compound, symmetry, theory, result
KAuGeS₃, P2₁/c, r2SCAN+rVV10, electron effective mass 1.90 m0
Sr₂Ca₆Pd, Fm3̄m, r²SCAN, optical reflectivity R at 450 nm 59 %; optical reflectivity R at 550 nm 72 %; optical reflectivity R at 633 nm 73 %; optical reflectivity R at 650 nm 73 %
Pb₃SnBr₈, R3̄m, r2SCAN+rVV10, splitting of the top two valence bands 0.48 eV
ordered Zr₀.₂₅Ti₀.₇₅Ni₃, P4/mmm, r²SCAN, mean imaginary dielectric constant ε₂ due to interband transitions at wavelengths of 800 to 2500 nm 26
ordered SrMg₀.₂₅Zn₀.₇₅, P4/mmm, r²SCAN, elastic stiffness C11 48.7 GPa; elastic stiffness C12 9.4 GPa; elastic stiffness C13 16.9 GPa; elastic stiffness C33 41.2 GPa; elastic stiffness C44 20.1 GPa; elastic stiffness C66 12.5 GPa
CaCu₄Ag₈, I4/mmm, r²SCAN, number of electrons in occupied 3d states per Cu atom 9.8; occupied Cu 3d band centre relative to E_F -2.64 eV; number of electrons in occupied 4d states per Ag atom 9.9; occupied Ag 4d band centre relative to E_F -5.00 eV
Cu₃Mo₂O₉, Pnma, r2SCAN shifted to the HSE06 gap, static index of refraction (electronic only) 2.06; electronic contribution to the dielectric constant 4.23; refractive index at 589 nm 2.13; birefringence in the long-wavelength limit 0.076; Δn at 589 nm 0.100; V-number 19
VWRh6, P-6m2, r²SCAN, number of electrons in occupied 3d states per V atom 3.8; occupied V 3d band centre relative to E_F -2.28 eV; number of electrons in occupied 5d states per W atom 4.7; occupied W 5d band centre relative to E_F -3.54 eV; number of electrons in occupied 4d states per Rh atom 8.2; occupied Rh 4d band centre relative to E_F -3.35 eV
Yb3Ag2Al7, R-3m, r²SCAN, imaginary dielectric function ε_2 (interband only) at 3 eV 16; imaginary dielectric function ε_2 (interband only) at 5 eV 5.7
CaLa₂Bi₂, P4/mbm, r2SCAN+rVV10, number of electrons in occupied 6p states per Bi atom 3.9; occupied Bi 6p band centre relative to E_F -2.40 eV
BaSrSb₃, Pnna, r2SCAN+rVV10, density of states at the Fermi level 0.30 per eV per atom
SrBiO(BO₃), C2/m, HSE, calculated direct band gap 4.44 eV; calculated electronic band gap E_g with SOC included 3.87 eV; calculated lowest direct bandgap including spin-orbit interaction 4.30 eV
TlPbYBr₆, P3̄1c, r2SCAN+rVV10, splitting of the top two valence bands 0.15 eV
Na3MnCr3Se8, R-3m, r²SCAN, calculated VBM–CBM gap 0.08 eV
Fe2N, P-1, r²SCAN, number of electrons in occupied 3d states per Fe atom 6.5; occupied Fe 3d band centre relative to E_F -3.43 eV; number of electrons in occupied 2p states per N atom 4.4; occupied N 2p band centre relative to E_F -6.32 eV
Ti₅Rh₄Ga, P4/mmm, r²SCAN, wavelength of the dip in R(λ) 540 nm; R_min at the reflectivity dip 45 %